First-principles data

rev-vdW-DF2//r²SCAN+rVV10 predicts that the reaction O-H* + Si(nPr)Cl3 → O-Si(nPr)Cl2* + HCl (Si(nPr)Cl3 = trichloro(propyl)silane) on a-Al₂O₃ (7.2 OH/nm²) (lateral cell area: 1.11 nm²) (remark: r2SCAN+rVV10 missed its lab check on barriers; a lower path may exist; an adduct forms first, over the path's highest saddle; one patch of a glass that a learned potential made; the slab has a lower form) has a transition-state energy of an earlier step on adsorption (relative to the separated reactants) of -0.44 eV.